1. pristine Mo(110), C atom (bonded to 4 C; one of 2 alike) of intact adsorbed 2,2,6,6-tetramethyl-3,5-heptanedione (enol), coverage 0.65 × 10¹⁴ cm⁻²: r2SCAN ΔSCF on r2SCAN+rVV10 geometries (remark: not checked against measurements) core-level C 1s binding-energy shift (relative to C bonded to 4 C in gaseous Hthd, a mean over 2 such atoms, after adding the adsorbate-free surface's work function) -0.77 eV, initial-state part of the C 1s shift (relative to C bonded to 4 C in gaseous Hthd, a mean over 2 such atoms, after adding the adsorbate-free surface's work function) 1.16 eV, final-state (screening) part of the C 1s shift (relative to C bonded to 4 C in gaseous Hthd, a mean over 2 such atoms, after adding the adsorbate-free surface's work function) -1.93 eV
2. hydroxylated rutile SnO₂(110) with 4.7 terminal and 4.7 bridging OH per nm², C atom (in C2H5Ga; bonded to 3 H and C) of the adsorbed product of the step O-H* + O-GaEt2* → (O)2GaEt* + C2H6 (earlier: GaEt3 binds at O-H and loses Et as C2H6), coverage 0.78 × 10¹⁴ cm⁻²: PBEsol ΔSCF on r2SCAN+rVV10 geometries (remark: not checked against measurements; the product may have lower forms) ΔBE(C 1s) vs. C bonded to 3 H and C in GaEt3(g) -0.78 eV
3. amorphous In-Ga mixed oxide with a molar In-to-Ga ratio of 1:5, H atom (neighbours Ga at 1.71 Å (which has 4 O), Ga at 1.76 Å (4 O); nearest O at 2.31 and 2.44 Å) at interstitial H (charge -1; as H on metal; nearest metals Ga at 1.7 Å, Ga at 1.8 Å, Ga at 2.7 Å, Ga at 3.2 Å and Ga at 3.2 Å): r2SCAN (remark: such values missed their lab check, which had only other elements; a learned potential made the glass; usually not the lowest form at this charge) ²H NMR quadrupolar coupling parameter C_Q -0.042 MHz, EFG asymmetry parameter η 0.81
4. chlorine adatom on platinum (100): transition-state theory on PBEsol with r2SCAN+rVV10's prefactor (remark: the same calculation in r2SCAN+rVV10 missed its lab check on barriers) hop frequency per pathway in the easiest direction at 25 °C 1.3e+09 s⁻¹, hop frequency per pathway in the easiest direction at 100 °C 6.7e+09 s⁻¹, hop frequency per pathway in the easiest direction at 250 °C 4.6e+10 s⁻¹, hop frequency per pathway in the easiest direction at 400 °C 1.3e+11 s⁻¹
5. Ge,Ti co-doped antipolar orthorhombic Pbca Hf₀.₅Zr₀.₅O₂ with 6.25% Ge and 6.25% Ti on the cation sites, zero external stress, random alloy modelled by one Hf₁₄Zr₁₄Ge₂Ti₂O₆₄ SQS: PBEsol (remark: not checked against measurements) smallest pseudocubic lattice constant 4.970 Å, middle pseudocubic lattice parameter 5.034 Å, largest of the three pseudocubic cell lengths 5.195 Å
6. IGZO (InGaZnO₄), knocked-on oxygen atom, layered, Ga/Zn-ordered structure, axes b < a < c, bonded to 3 In and 1 Zn, 182-atom cell at 0 K, kicked along [-0.12 -1 0.98], 48° from pointing at a bonded neighbour, on a line that passes 0.6 Å from the Ga atom 4.5 Å ahead: r2SCAN molecular dynamics (remark: may be off, as a trajectory didn't conserve energy well) max. KE of any other atom (E_PKA = 15.7 eV) 1.9 eV
7. 4H-silicon carbide [No. 186], Rh interstitial defect, 4H polytype, charge +1, spin 1, about C3v symmetry, nucleus: Rh with 6 Si at 2.17 to 2.58 Å and 6 C at 2.18 to 2.33 Å, part of the defect and with the most spin: HSE06 (remark: transition-metal guests' couplings missed their lab check; the ground state is unsure; the orbital term is left out, and may be large) A_iso(¹⁰³Rh) 47.4 MHz, anisotropic ¹⁰³Rh hyperfine constant b (A∥ = a + 2b) 0.47 MHz
8. fluorinated α-Al2O3(0001), with 15.3 bridging F per nm², then modified (O replaced by 2 F: 4.4 per nm²), recoil ejection of AlF from the surface, whole-group outward normal kick of AlF (shared ligands counted), surface bonds 5 Al-F + 1 F-Al, Al depth 1.17 Å below the highest atom, 1.37 nm² cell at 0 K: r2SCAN mean Bader charge ⟨q_F⟩ of its bonding partners before the recoil -0.85 e
9. orthorhombic rhodium silicide (RhSi) [No. 62], diffusion of interstitial Ni, lattice parameters b < a < c: PBEsol on r2SCAN geometries (remark: not checked against measurements) migration barrier Em (∥ [010]) 1.65 eV, migration barrier in all three dimensions 2.60 eV, solution energy at the highest saddle point, relative to bulk Ni 2.92 eV
10. aqueous-phase scission of the indium–nitrogen bond in In(OH)₂(H₂O)-NH₂ (a molecular model for InN) by H₃PO₄, with 3 extra explicit water molecules and 1 M etchant, route where the new group first attaches to the metal: PBE0-D3(BJ)/SMD//B3LYP-D4 (remark: this method missed its lab check; the change with temperature is unreliable; the metal has fewer neighbors than in many solids, so may react far more easily than its film; the metal may hold too few waters; ωB97M-V's barriers on metals are below measured ones) log10 of the Eyring rate constant per bond (s⁻¹) at 160 °C and 1 M etchant 6.0
11. gaseous RhMeCl2, name: dichloro(methyl)rhodium: G0W0@ωB97X-D3(BJ)//ωB97X-D3(BJ) (remark: not checked against measurements; a ground state's spin is unsure) IE of occupied level 1, numbered from the top with degenerate levels merged 9.8 eV, IE of occupied level 2, numbered from the top with degenerate levels merged 10.4 eV, IE of occupied level 3, numbered from the top with degenerate levels merged 10.5 eV, IE of occupied level 4, numbered from the top with degenerate levels merged 10.8 eV, IE of occupied level 5, numbered from the top with degenerate levels merged 11.3 eV, IE of occupied level 6, numbered from the top with degenerate levels merged 11.5 eV
12. defect complex of N_O and H near the interface of amorphous Al₂O₃ on amorphous InGaZnO₄, within non-crystalline InGaZnO₄, 6.6 Å from interface no. 2: HISS (remark: one site in one model; one charge is only metastable; the glass itself may hold the carrier; the passivant doesn't stay bonded at the defect; includes a wider rearrangement of the stack; an unsure charge correction; its depth differs with its charge; the same calculation in HSE06 missed its lab check) Et − Ev (+6/+5), a-InGaZnO₄ 3.88 eV
13. a-InGaZnO (In:Ga:Zn = 3:2:1), O atom (neighbours Ga at 1.88 Å (which has 6 O), In at 2.19 Å (6 O), In at 2.20 Å (6 O)), melt-quench model no. 5, without defects, 1 eV smearing, energy calibration from the experimental ZnO peak position: r2SCAN with half a core hole (remark: such values missed their lab check; a learned potential made the glass) leading-edge position of the O K-edge XAS at σ_abs = 0.25 Mb 531.49 eV, O K-edge XAS centroid (528–548 eV) 538.55 eV, location of the 1st of 3 maxima in the O K-edge absorption cross-section 533.8 eV, O K-edge NEXAFS peak energy (2nd peak out of 3) 536.6 eV, energy of the 3rd of 3 peaks in the O K-edge XAS spectrum 540.4 eV
14. iridium diffusing through bulk rhodium: PBEsol (remark: the same calculation in r2SCAN missed its lab check) Em of the substitutional Ir–Rh vacancy pair 2.42 eV
15. bare Si(001)-2×1, gain peak (mostly the Ge-H stretch of GeH2 bonded to Ge) in the infrared difference spectrum (after less before, reacting groups only, field normal to the surface, 20 cm-1 line width) of the step Ge2H6(g) → Ge2H5* + H* (at the two atoms of one dimer (bare Si and bare Ge)), simulation cell of 2.4 nm²: r2SCAN+rVV10 (remark: not checked against measurements; the product may have lower forms) per-cell gain in infrared absorption intensity, given as that of one equally tall line 6.1 km/mol
16. AlN (space group P63mc) with 1.39% Te occupancy of the N sites (6.7×10²⁰ Te atoms per cm³), neutral dopant superlattice, lattice fixed at the undoped r2SCAN value, Cs site, without SOC: r2SCAN (remark: not checked against measurements; the valence band edge is ill-defined) calculated centroid of the majority-spin Te p-derived in-gap level, measured from the valence band maximum 0.53 eV, calculated lower edge of the majority-spin Te p in-gap level relative to the valence band maximum 0.33 eV, calculated E_top of the majority-spin Te p gap level − E_VBM 0.73 eV, occupancy of the majority-spin Te p level in the band gap 100 %, Te character of the majority-spin Te p level in the band gap 40 %
17. pristine Ir(111), surface Ir atom (bonded to 9 Ir, and to N of the adsorbate; 0.2 Å above the adsorbate-free surface's top heavy atom; one of 2 alike) beside intact adsorbed Hf(NEtMe)4, coverage 0.63 × 10¹⁴ cm⁻²: r2SCAN on r2SCAN+rVV10 geometries Q_Bader of Ir (ground state) 0.13 e, Bader charge on Ir in the core-hole state, including the charge of the hole -0.03 e
18. a-InGaZnO (In:Ga:Zn = 2:3:1), O atom (bonded to 1 In and 2 Ga at 1.81 to 2.09 Å), defect-free quenched configuration #6: r2SCAN with semicore states (remark: such values missed their lab check; a learned potential made the glass) ¹⁷O quadrupolar coupling constant C_Q 4.48 MHz
19. amorphous InGaZnO₄ capped with amorphous SiO₂ (model no. 2), Si atom (bonded to 4 O at 1.58 to 1.72 Å; 2.9 Å from the defect's centre; 1.3 Å into the amorphous SiO2 from the interface) at an O vacancy (charge +2; 2.9 Å into the amorphous SiO2 from the interface) in a stack: r2SCAN ΔSCF on HSE06 geometries (remark: atoms' shifts narrowly missed their lab check; one small model of the interface; includes a wider rearrangement of the stack; atoms move off their sites; the frozen core made Si's shifts 12% too large in test molecules; not converged with the cell's size) XPS binding-energy shift of Si 2p from the same atom's defect-free value 1.03 eV
20. dissociation of CH₃CH₂CH₂CH* into CH₃CH₂CH₂C* and H* on Si-terminated hexagonal MoSi₂(101̄1): rev-vdW-DF2 (remark: this method missed its lab check) forward activation barrier from the adsorbed reactant 0.78 eV
21. hydroxylated (1̄11) face of monoclinic-phase HfO₂ bearing 2.3 terminal and 2.3 bridging OH groups per square nanometer, Si atom (in I3Si; bonded to 3 I, and to O of the surface) of reacted SiI4 (split into I3Si (on Hf and O) and I (on Hf)), coverage 0.76 × 10¹⁴ cm⁻²: r2SCAN+rVV10 (remark: other products may be lower) minimum Si–I bond length 2.42 Å, largest bonded Si–I distance 2.46 Å, length of the Si-O bond to the substrate 1.60 Å, height above the topmost non-hydrogen atom of the adsorbate-free surface 1.0 Å
22. trigonal Al₃Ni₂ [No. 164], vacancy-mediated Os diffusion, substituting for Al, as a complex with a vacant Al site: PBEsol on r2SCAN geometries (remark: not checked against measurements; activation energies built on it missed their lab check) Em in the (001) plane 1.54 eV, upper-bound activation energy for migration in three dimensions 1.61 eV, E_saddle,max (solute hops) − E_min (solute–vacancy pair) 1.54 eV
23. the aqueous cleavage of the Hf-O bond of Hf(OH)3-OSi(OH)3 (a cluster model of a silicate of Hf) by acid hydrolysis with H3O⁺, 3 further explicit waters, etchant at 1 mol/L, hydrolysis: PBE0-D3(BJ)/SMD//B3LYP-D4 (remark: this method missed its lab check; the metal has fewer neighbors than in many solids, so may react far more easily than its film; the metal may hold too few waters; ωB97M-V's barriers on metals are below measured ones; forms with a further bridge, which can be much lower, were left out) largest free energy barrier at 25 °C measured from the reactants or any preceding minimum 59.3 kJ/mol, log10 of the Eyring rate constant per bond (s⁻¹) at 25 °C and 1 M etchant 2.4
24. Sr-substituted Zn₀.₆₇Mg₀.₃₃O in the zinc blende structure, with a Sr cation site fraction of 4.17%, zero external stress, random alloy modelled by one Zn₃₀Mg₁₆Sr₂O₄₈ SQS: r2SCAN+rVV10 Zn effective coordination number 4.0, average length of bonds to Zn 1.975 Å, Mg effective coordination number 4.0, average length of bonds to Mg 1.962 Å, Sr effective coordination number 4.0, average length of bonds to Sr 2.316 Å
25. amorphous In-Ga-Zn oxide (In:Ga:Zn = 1:3:6), O atom (bonded to 1 Ga and 3 Zn; 3.80 Å from the defect) at an O vacancy (charge +2; the missing O was bonded to 1 Ga and 2 Zn; nearest metals Zn at 2.3 Å, Zn at 2.4 Å, Ga at 2.5 Å, Zn at 2.9 Å and Ga at 3.0 Å): LAK on r2SCAN geometries (remark: such values missed their lab check; a learned potential made the glass) ¹⁷O quadrupolar coupling constant C_Q -2.34 MHz
26. amorphous In-Zn mixed oxide with a molar In-to-Zn ratio of 5:1, O atom (bonded to 4 In; 3.81 Å from the defect) at interstitial H (charge +1; as a hydroxyl; nearest metals Zn at 2.3 Å, In at 2.4 Å, In at 2.4 Å, In at 2.6 Å and In at 3.7 Å): HSE06 on r2SCAN geometries (remark: such values missed their lab check; a learned potential made the glass) ¹⁷O quadrupolar coupling constant C_Q 1.70 MHz
27. reaction HfCp2Cl2(g) + 0.7674 Si2H6(g) → HfSi(s) + 1.581 CpH(g) + 0.5349 SiCl2(g) + 1.047 C2H4(g) + 0.9302 HCl(g): optB88-vdW//rev-vdW-DF2 (remark: this method missed its lab check, putting depositions too far uphill) reaction energy (electronic) 3.50 eV, Gibbs free energy of reaction at 200 °C and 1 bar partial pressure of each gas 1.89 eV, Gibbs free energy of reaction at 300 °C and 1 bar partial pressure of each gas 1.54 eV, Gibbs free energy of reaction at 400 °C and 1 bar partial pressure of each gas 1.20 eV
28. single Co impurity in carbon-doped silicon oxide (SiCOH) with 25% CH₂ bridging, q = 0, ensemble mean over amorphous models, lowest-energy site in each: r2SCAN (remark: the glass is a bond-switching model) QB(Co) 0.95 e, net magnetic moment (spin) 3 Bohr magnetons
29. β-Si₃N₄(0001) with NH₂ at 6.0 × 10¹⁴ cm⁻² and NH at 6.0 × 10¹⁴ cm⁻², reaction N-Zr(NEtMe)3* + NH3 + NH3 → N-Zr(NH2)(NEtMe)2* + HNEtMe + NH3 (co-reactant's ligand exchange; following N-H* + Zr(NEtMe)4 → N-Zr(NEtMe)3* + HNEtMe; the grafted Zr is bonded to one NH and one NH2 of the surface), simulation cell of area 1.50 nm²: r2SCAN+rVV10 (remark: charges from the smooth valence density) effective Bader charge at the TS geometry of the Zr atom taking part in the reaction 2.42 e
30. orthorhombic iridium monosilicide (IrSi) [No. 62], Be dissolved, chemical potentials bounded by the elemental phases or spontaneous vacancy formation, competing compounds not considered: r2SCAN (remark: this method missed its lab check) equilibrium activation energy Q for diffusion via Si vacancies in the Ir-rich limit, measured from its lowest-energy site 2.77 eV, Q (V_Si mechanism, equilibrium, Si-rich, from the most stable site) 5.83 eV
31. α-cristobalite SiO2(101) with 4.9 single silanols per nm², O atom (in C4FeO4; bonded to C; O-C 1.15 Å; one of 2 alike) of the adsorbed product of the step Fe(CO)5 → Fe(CO)4* + CO, coverage 0.61 per nm²: r2SCAN on r2SCAN+rVV10 geometries (remark: the product may have lower forms; less sure, as electrons probably drifted into a level that the hole pulls down) Bader charge on O in the core-hole state, including the charge of the hole -0.67 e, extra electrons in the adsorbate's Bader volumes with the core hole relative to the ground state (overestimate of charge transfer) 0.09
32. chromium adatom on osmium (0001): transition-state theory on PBEsol with r2SCAN+rVV10's prefactor (remark: the same calculation in r2SCAN+rVV10 missed its lab check on barriers; functionals disagree on its spin) hop frequency per pathway in the easiest direction at 25 °C 820000 s⁻¹, hop frequency per pathway in the easiest direction at 100 °C 1.7e+07 s⁻¹, hop frequency per pathway in the easiest direction at 250 °C 5.2e+08 s⁻¹, hop frequency per pathway in the easiest direction at 400 °C 3.5e+09 s⁻¹